Computed values

According to r²SCAN on HSE06 geometries, Cr on Ti's site in anatase TiO2 (I41/amd) (charge +1, spin 1/2, about Cs symmetry, nucleus: Cr with 6 O at 1.63 to 2.07 Å, part of the defect and with the most spin) (remark: transition-metal guests' couplings missed their lab check; the orbital term is left out, and may be large; in a test radical the isotropic part was over 25% off the all-electron value) has an axial ⁵³Cr hyperfine coupling b (A∥ = a + 2b) of 25.4 MHz.